DFT results

Task: estimate the hybrid DFT (HSE06) result for tetragonal sodium tellurate(VI) (I4/mmm).
Answer: ρ 4.378 g/cm3, mean nearest-neighbour (NN) spacing 1.987 Å, unit cell dimension a 3.864 Å, cell length c 12.07 Å and average distance from the Na site to its 9 nearest neighbors 2.682 Å
Measurements on Na2TeO4 (orthorhombic, Pbcn) find a density of 4.28 g/cm³ (measured density).